Computed values

An ordered monolayer of C6H6O (R-OH → RO* + ½ H2, R = phenyl) on bare Ta(110) surface (5.21 molecules per nm², 2 per cell) was studied in rev-vdW-DF2 (remark: this kind of calculation missed its lab check; such changes were mostly too negative), where its work function change upon coating equals -2.01 eV.

An ordered monolayer of the phosphonic acid C12H27O3P (R-PO(OH)2 → RPO3H* + ½ H2, R = dodecyl) on bare Re(0001) surface (3.81 molecules per nm², 1 per cell) was studied in BEEF-vdW on rev-vdW-DF2 geometries (remark: this kind of calculation missed its lab check; such changes were mostly too negative), where its work function change upon coating equals -2.24 eV.